Calculated properties

Formula, Symmetry, Case, Method, Remark, Substitution energy [eV]
PdIn, "P6/mmm, #191", "Cd_In (site 2 of 2), substitution level 1/18", DFT-HSE06, doubtful: it includes the strain energy of another functional's geometry, 0.41